DFT results

the gas-phase reaction GaMe2(OiPr) → GaMe(OiPr) + Me was studied in a collision-limit estimate on PBE0-D3(BJ) (remark: not checked against measurements), where its upper-limit estimate of log10(k∞ / s⁻¹) at T = 200 °C equals -15.3, its upper-limit estimate of log10(k∞ / s⁻¹) at T = 300 °C equals -9.5 and its upper-limit estimate of log10(k∞ / s⁻¹) at T = 400 °C equals -5.4. An O atom (bonded to 1 In and 2 Ga at 1.84 to 2.07 Å) in amorphous mixed oxide of indium, gallium and zinc in the atomic proportions 2:3:1 (quenched structure 2, no defects) was studied in r²SCAN (remark: such values missed their lab check; a learned potential made the glass), where its ¹⁷O quadrupole coupling C_Q (eQV_zz/h) equals 5.63 MHz and its η (EFG) equals 0.10. polar orthorhombic (Pca21) HfO2 with Al on 6.25% of the cation sites and compensating vacancies on 1.56% of the O sites ((001) film, 0% epitaxial strain, one Hf30Al2O63 SQS supercell) was studied in r²SCAN+rVV10, where its volume per cation equals 32.85 Å^3, its mean displacement of the anions along the polar axis from the cubic fluorite positions equals 0.242 Å and its in-plane film stress, averaged over the two in-plane directions (tensile > 0) equals 0.0 GPa. The reaction MoF6 → MoF5* + F* at a full inhibitor layer of acetic acid (bound by AcOH + OH* → C2H3O2* + H2O; 3.4 per nm²), less one molecule per cell, on amorphous SiO2 with 4.1 OH/nm² (simulation cell cross-section 1.45 nm²) was studied in HSE06-D3(BJ)//r²SCAN+rVV10 (remark: not checked against measurements; one patch of a glass that a learned potential made; the slab has a lower form), where its reaction energy from the separated reactants to the adsorbed products equals -0.06 eV. Within LAK on r²SCAN geometries, an H atom (of a hydroxyl; nearest O at 0.987 and 1.94 Å; its O has Ga at 1.97 Å (which has 5 O), Zn at 2.08 Å (4 O), In at 2.32 Å (3 O)) at interstitial H (charge -1; as a hydroxyl; nearest metals Ga at 2.4 Å, Zn at 2.4 Å, Ga at 2.6 Å, In at 2.8 Å and Zn at 2.9 Å) in amorphous mixed oxide of indium, gallium and zinc in the atomic proportions 2:2:1 (remark: such values missed their lab check, which had only other elements; a learned potential made the glass; it may ionize in a larger cell; metals trap two of the electrons, and in HSE06 such forms are almost never as stable as charge +1) is found to have a ²H QCC (C_Q) of 0.230 MHz and a η (EFG) of 0.08. Within r²SCAN, an O atom (bonded to 1 Ga and 3 Zn; 3.20 Å from the defect) at an O vacancy holding one H (charge -1; as H on metal; the missing O was bonded to 1 Ga and 2 Zn; nearest metals Zn at 1.8 Å, Zn at 2.1 Å, Zn at 2.7 Å, Zn at 2.7 Å and Ga at 2.9 Å) in amorphous Ga-Zn oxide (Ga:Zn = 1:5) (remark: not checked against measurements; a learned potential made the glass; metals trap two of the electrons, and in HSE06 such forms are almost never as stable as charge +1; without the cell's charged background, about 0.2 eV higher per unit of positive charge; with the core hole its sign may differ) is found to have an initial-state ΔBE(O 1s) vs. the O mean in the defect-free film of 0.38 eV and a ΔEB(O 1s, initial state) with respect to the same site in the defect-free cell of -0.16 eV. Within DD-RSH-CAM, a substitutional Y atom in diamond (C) (remark: not converged with the cell's size; this method missed its lab check) is found to have a (+/0) donor level above the valence band of 1.21 eV, a donor ionization energy (+/0) of 4.35 eV, an acceptor ionization energy (0/−) of 2.55 eV and a (0/−) acceptor level below the conduction band of 3.00 eV. the gas-phase reaction Cu(NEtMe) → Cu(NHMe) + C2H4 was studied in r²SCAN-D4//PBE0-D3(BJ) (remark: not checked against measurements), where its reaction enthalpy ΔHr at T = 298 K equals 88.9 kJ mol⁻¹. Within DD-r²SCAN, a Li substitutional on Zn in InGaZnO4 in P2/m, #10 (ordered-cation model, N↑ − N↓ equivalent to 2 μB at q = +1 and 1 μB at q = 0) is found to have a (+/0) donor level above the valence band of 0.85 eV and a donor ionization energy (+/0) of 3.24 eV. Within HSE, interstitial Pt in wurtzite GaN in P63mc (net spin 1 μB at charge +1 and 0 μB at charge 0) (remark: such barriers missed their lab check, and real ones can be far lower) is found to have a classical electron capture barrier at charge +1 from the configuration coordinate diagram of 0.60 eV, a Marcus barrier for electron capture in charge state +1 of 0.82 eV, a classical hole-capture energy barrier from the crossing of the configuration-coordinate curves, initial charge 0 of 0.22 eV and a hole capture barrier from Marcus theory (initial charge state 0) of 0.11 eV. Within ωB97X-D3(BJ), the vapor-phase conversion of RhCl(CO)2 and SiCl3 into Rh(CO)2 and SiCl4 by an abstraction mechanism is found to have a transition-state entropy at 298 K and 1 bar (relative to the separated reactants, doublet path) of -178.0 J/(mol K) and a zero-point contribution to the transition-state enthalpy (relative to the separated reactants, doublet path) of -1.9 kJ/mol. A C atom (in C5H4; bonded to H and 2 C, and to Mo of the surface; one of 2 alike) of the adsorbed product of the step C5H5* → C5H4* + H* (earlier: Cp is adsorbed alone) on bare Mo(110) surface (adsorption density 0.89 nm⁻²) was studied in r²SCAN on r²SCAN+rVV10 geometries (remark: the product may have lower forms), where its atoms-in-molecules (AIM) charge on C in the ground state equals -0.16 e, its final-state partial charge on C from Bader analysis, including the charge of the core hole equals -1.27 e and its gain in QTAIM electron population of the adsorbate due to the core hole (exaggerates the charge transfer) equals 0.77. An O atom (bonded to 1 In, 1 Ga and 2 Zn; 2.48 Å from the defect) at interstitial H (charge +1; as a hydroxyl; nearest metals Zn at 2.4 Å, In at 2.5 Å, Ga at 2.6 Å, Ga at 2.9 Å and In at 2.9 Å) in amorphous In-Ga-Zn oxide (In:Ga:Zn = 3:1:2) was studied in HSE06 on r²SCAN geometries (remark: such values missed their lab check; a learned potential made the glass; includes a lasting rearrangement of the glass), where its ¹⁷O quadrupole coupling C_Q (eQV_zz/h) equals 1.76 MHz. the second transition state in the aqueous oxidation of the Si-Si bond of SiH2(OH)-SiH2BH3⁻ (a cluster model of boron-doped silicon) by peracetic acid (3 further explicit waters, etchant at 1 mol/L, multistep oxidation; at this point: 2 Si-O bonds form, Si-Si breaks and O-O breaks) was studied in B3LYP-D4/C-PCM, where its Si–Si distance to the leaving group equals 2.443 Å, its imag. freq. (abs. value) equals 490 1/cm, its Si···O distance for the bond being formed equals 2.876 Å and its angle θ between the incipient bond and the bond to the leaving group (LG) equals 108 °. Within transition-state theory on optB88-vdW//r²SCAN+rVV10, the reaction [C2H3O2]* + HfCp(NMe2)3 → NMe2* + [C2H3O2]Hf(C5H5)(NMe2)2* (HfCp(NMe2)3 = (cyclopentadienyl)tris(dimethylamido)hafnium) at a full inhibitor layer of acetic acid (bound by AcOH → C2H3O2* + ½ H2; 7.4 per nm²) on bare W(110) (1.48 nm² cell, gas at 10 Pa) (remark: not checked against measurements; from a constrained structure, not a true saddle; with estimated vibrations) is found to have a log10 of the forward rate constant from the adsorbed state (s⁻¹) at 250 °C of -70.0. Within HSE06 (relaxed in HSE06), N on O's site in amorphous In-Ga-Zn oxide (In:Ga:Zn = 4:1:1) (remark: a learned potential made the glass; not checked against measurements, and a related check on crystals missed) is found to have a standard deviation of the ε(0/-1) transition level across defect sites of 0.37 eV and a std. dev. among sites of the 0/-1 transition energy level w.r.t. the VBM of 0.35 eV. Within ωB97M-V//ωB97X-D3(BJ), the product complex of the gas-phase protolysis Ru(EtCp)(dmpd) + HI → Ru(EtCp)I + Hdmpd (singlet; Hdmpd: 2,4-dimethyl-1,3-pentadiene, dmpd: 2,4-dimethylpentadienyl) (remark: not checked against measurements) is found to have a relative enthalpy ΔH at 298 K (isolated reactants taken as zero) of -96.2 kJ mol⁻¹. gaseous Ga(MeCp) (name: (methylcyclopentadienyl)gallium) was studied in ωB97X-D3(BJ), where its center-to-ligand d_min(Ga–C) equals 2.392 Å and its max. central atom-ligand distance d(Ga-C) equals 2.407 Å. Within HISS + transition-state theory with r²SCAN prefactors, an interstitial H2 molecule in amorphous In-Ga-Zn oxide (In:Ga:Zn = 1:1:2) (mean over sites beside voids) (remark: a learned potential made the glass; not checked against measurements) is found to have a common logarithm of the H2 → M–H + hydroxyl hop rate per second over the lowest barrier, q = 0, 100 °C of 4.7, a common logarithm of the H2 → M–H + hydroxyl hop rate per second over the lowest barrier, q = 0, 250 °C of 6.7 and a common logarithm of the H2 → M–H + hydroxyl hop rate per second over the lowest barrier, q = 0, 400 °C of 7.8. Within r²SCAN+rVV10, the reaction Si-H* + AlMe2(OiPr) → Si-AlMe(OiPr)* + CH4 (ligand exchange on a hydrogen-ended surface) on Si(100)-(2×1):H, one H per surface dimer atom (periodic surface cell, 1.18 nm²) (remark: not checked against measurements) is found to have an E_ads before reaction (negative = bound) of -0.55 eV, a net reaction energy including product desorption, from separated reactants to separated products of -0.79 eV, an energy of reaction from isolated reactants to adsorbed products, before any product desorbs of -0.99 eV and an energy cost of desorbing the gaseous product from the surface of 0.20 eV. Within r²SCAN + Boltzmann transport with a constant mean free path, AgCdSb in F-43m (r2SCAN structure) (remark: not checked against measurements; without dispersion, so weakly bound layers or chains may lie too far apart) is found to have a Δρ⊥/ρ0 (orbital, averaged over three axes, Bλ = 100 T·nm) of 1.5 %, a Δρ⊥/ρ0 (orbital, averaged over three axes, Bλ = 1000 T·nm) of 45 %, an orbital Δρ∥/ρ0 averaged over three axes at Bℓ = 100 T·nm of 1.3 % and an orbital Δρ∥/ρ0 averaged over three axes at Bℓ = 1000 T·nm of 19 %. Within r²SCAN+rVV10, butanal adsorbed on bare θ-TaN(0001), ending in Ta (intact molecule, surface coverage 1.12 nm^-2) (remark: the surface is metastable, as it has a lower form) is found to have a d_min(C_ads-Ta_surf) of 2.28 Å, a d_min(O_ads-Ta_surf) of 2.11 Å, a d_min(H_ads-Ta_surf) of 2.01 Å, a largest change in d(C–O) from the free to the adsorbed molecule of 0.242 Å, a largest change in d(C–H) from the free to the adsorbed molecule of 0.045 Å and a largest Δr(C–C) upon adsorption of 0.012 Å. Within ωB97M-V//ωB97X-D3(BJ), the gas-phase dissociation CHF=CH⁺ (rearranged) → CHF + CH⁺ (parent molecule: 2-fluorovinyl radical) (remark: not checked against measurements) is found to have a D(0 K) of 8.45 eV. Within r²SCAN-D4/SMD//B3LYP-D4, the aqueous cleavage of the Mo-O bond of MoO2(OH)-OMoO2OH (a cluster model of MoO3) by HCl (3 further explicit waters, etchant at 1 mol/L, its parts already together, a path on which the metal first binds the new group) (remark: this method missed its lab check; includes the metal's uptake of water; the metal may hold too few waters; forms with a further bridge, which can be much lower, were left out) is found to have a reactant-complex free energy at 25 °C, referenced to the free reactants of -7.9 kJ mol⁻¹, a ΔG‡(TS1) vs. separated reactants (Mo–Cl formation, 25 °C) of 12.0 kJ mol⁻¹, a ΔG for forming the first intermediate, with the bond unbroken and a new non-water ligand on the metal, from the separate reactants at 25 °C of -14.4 kJ mol⁻¹, a free energy of the hydrogen-transfer transition state TS2 with respect to the isolated reactants at 25 °C of 17.3 kJ mol⁻¹, a relative Gibbs energy ΔG of INT2 (bond uncleaved, incoming non-water group bound to the metal, 25 °C, separated reactants as zero) of 23.3 kJ mol⁻¹ and a TS3 free energy vs. free reactants (Mo-O bond rupture, 25 °C) of 66.1 kJ mol⁻¹. Within HSE06 (relaxed in HSE06), a water molecule taken up intact or as two OH groups by an amorphous oxide of indium, gallium and zinc in the atomic ratio 1:3:6 (at a site beside a void where it rests at charge 0 as two hydroxyls, with O bonded to Ga at 1.94 Å, Zn at 1.97 Å, Zn at 2.25 Å, and O bonded to Zn at 1.95 Å, Zn at 1.97 Å) (remark: a learned potential made the glass; not checked against measurements, and a related check on crystals missed; one site in one model) is found to have a reaction energy for dissociation of the molecule into two hydroxyls of 0.00 eV. Within B2GP-PLYP-D3(BJ)//ωB97X-D3(BJ), the gas-phase ion-pair formation e⁻ + GeHMeCl → GeHMe⁺ + Cl⁻ + e⁻ (remark: not checked against measurements) is found to have a 0 K thermochemical threshold energy of 7.91 eV. interstitial hydrogen near the interface between Si4O5N2 and Si(001) (2.4 Å into Si from interface 1, 2 Si bonds at q = +1, 1 Si bonds at q = -1) was studied in r²SCAN (remark: one site in one model; its depth differs with its charge; the same calculation in HSE06 missed its lab check), where its effective correlation energy U_eff at charge state 0 equals -0.23 eV. 3-hexyne adsorbed on amorphous HfO2 with 6.7 OH/nm² (1.19 nm² supercell, gas pressure 10 Pa) was studied in transition-state theory on rev-vdW-DF2//r²SCAN+rVV10 (remark: not checked against measurements; one patch of a glass that a learned potential made), where its log10 of the equilibrium fractional coverage by the intact molecule at 250 °C, ignoring reactions equals -6.1. Within rev-vdW-DF2//r²SCAN+rVV10, the reaction Ni* + 2 Cl* + 2 CH4(g) → Ni vacancy + Ni(CH3)2(g) + 2 HCl(g) at a top Ni atom (originally bonded to 5 Cl) on NiCl2(10-14) surface (1.44 nm^2 surface supercell) (remark: r2SCAN+rVV10 missed its lab check on which materials etch; another spin state is close in energy; its electronic state is in doubt) is found to have a total reaction energy per atom removed of 5.66 eV. Within PBE0-D3(BJ)//ωB97X-D3(BJ), the loss of Cl⁻ from WCl5(OH2) on gas-phase electron attachment to leave neutral WCl4(OH2) (remark: not checked against measurements) is found to have a 0 K thermochemical threshold energy of -0.81 eV. Within ωB97M(2)//PBE0-D3(BJ), the gas-phase reaction PH2(tBu) + NH3 → PH(tBu)(NH2) + H2 (remark: not checked against measurements) is found to have a reaction enthalpy ΔHr at T = 298 K of 20.7 kJ mol⁻¹. a free pair of neutral zinc and lanthanum atoms (lowest state found, referenced to the free atoms) was studied in scalar-relativistic ωB97M-V (remark: not checked against measurements), where its interatomic potential at 2.2 Å equals 1.676 eV, its interatomic potential at 2.4 Å equals 0.578 eV and its interatomic potential at 2.6 Å equals 0.065 eV.